First-principles data

RuSi (Pm-3m), O interstitial, ground-state configuration, O adjacent to 2 Si
functional: r²SCAN
shortest O-Si interatomic distance: 1.71 Å
distance from O to the nearest ideal Si lattice site: 1.46 Å

Ni3Si (Pm-3m), O trapped at a vacancy of Ni, O next to 1 Si and 2 Ni
functional: r²SCAN
shortest O-Si interatomic distance: 1.68 Å
shortest O-Ni interatomic distance: 1.93 Å
off-centre distance of oxygen from the closest ideal nickel site (vacated): 1.06 Å

interstitial O at the (101) twin boundary of C54-TiSi2, 1.24 solute atoms nm⁻², cell setting with a shortest and c longest
functional: r²SCAN
nearest-neighbor O-Si distance (shortest): 1.67 Å
net Bader charge of the O solute atom: -1.75 e
Δδn (normal expansion, relative to clean GB): 0.09 Å

NiSi (Pnma), pair of substitutional Al on the Si site and off-centre substitutional O on the Ni site, structure type: MnP, supercell: 96 sites, solute separation: 3.64 Å, site separation: 4.09 Å, shared host neighbors: none, O coordination: 3 Si
functional: r²SCAN
shortest O-Si interatomic distance: 1.74 Å
distance of the oxygen atom from its nominal lattice position: 1.12 Å

interstitial oxygen in the asymmetric Σ17 (1 -5 5)/(-7 -1 1) boundary with 61.9° misorientation in fluorite-structured CoSi2, site 1 of 77, sorted from most to least stable with an ML potential, 0.99 solute atoms nm⁻²
functional: r²SCAN
remark: may depend on the cell's size
nearest-neighbor O-Si distance (shortest): 1.73 Å
Voronoi volume of the oxygen solute atom: 12.4 Å3

TiSi (Pnma), bound O–vacancy pair, with the vacancy on the Ti site,, O with 1 Si and 2 Ti neighbors
functional: r²SCAN
shortest O-Si interatomic distance: 1.77 Å
shortest O-Ti interatomic distance: 2.05 Å
off-centre distance of oxygen from the closest ideal titanium site (vacated): 1.63 Å

RhSi (Pnma), O_i diffusion, at the top of the highest barrier on the 3D diffusion pathway, 2 Si and 2 Rh neighboring O
functional: r²SCAN
shortest O-Si interatomic distance: 1.80 Å
shortest O-Rh interatomic distance: 2.04 Å
distance from O to the nearest ideal Rh lattice site: 1.56 Å
jump length of O: 1.67 Å

IrSi (Pnma), bound O–vacancy pair, with the vacancy on the Ir site,, O with 2 Si and 1 Ir neighbors
functional: r²SCAN
shortest O-Si interatomic distance: 1.74 Å
shortest O-Ir interatomic distance: 2.13 Å
off-centre distance of oxygen from the closest ideal iridium site (vacated): 1.16 Å